formula	case	theory	remark	result
α-cristobalite SiO2(101) with 4.9 F per nm²	etch step (*O)3SiF + HF(g) + HF(g) → (*O)2SiF2 + *OH + HF(g) (HF breaking the Si-O back bond, with a second HF as the proton's relay), 1.63 nm² cell	transition-state theory on r2SCAN+rVV10	this method missed its lab check on barriers	log10(k/s⁻¹) for barrier crossing from the adsorbed state at 25 °C -3.2; log10(k/s⁻¹) for barrier crossing from the adsorbed state at 250 °C 2.8; log10(k/s⁻¹) for barrier crossing from the adsorbed state at 600 °C 5.9
Si(111), with one OH on each top Si atom	reaction O-H* + MoO2Cl2 → O-MoO2Cl* + HCl (first ligand exchange), in-plane supercell area 1.15 nm²	transition-state theory on rev-vdW-DF2//r2SCAN+rVV10	r2SCAN+rVV10 missed its lab check on barriers	log10(k/s⁻¹) from the adsorbed state at 300 °C 7.1; log10(k/s⁻¹) from the adsorbed state at 400 °C 8.0
Si0.5Ge0.5(100)-(2×1), with one Cl on each dimer atom	etch step (*Ge)GeCl3 + *Ge-Cl → *Ge + *Ge + GeCl4(g) (GeCl4 leaving, with a neighbour's Cl; once the site has reacted with 2 Cl2), at a site where one Ge atom starts bonded to Cl at 2.24, Si at 2.38, Si at 2.38, Si at 2.43 Å, 1.22 nm² cell	transition-state theory on r2SCAN+rVV10	this method missed its lab check on barriers; a lower path may exist; includes the strain of a crowded layer; one random arrangement of the alloy	log10 of the rate constant (s⁻¹) from an intermediate at 25 °C 3.3; log10 of the rate constant (s⁻¹) from an intermediate at 250 °C 7.4; log10 of the rate constant (s⁻¹) from an intermediate at 600 °C 9.5